Calculated properties

## C on Si's site near the interface of SiO2 on 4H-SiC(11-20), 2.1 Å into the amorphous SiO2 from interface 2, at a site bonded to 4 O
TASK results
remark: one site in one model; the same calculation in HSE06 missed its lab check
defect level (+1/0) above EV of 4H-SiC: 1.17 eV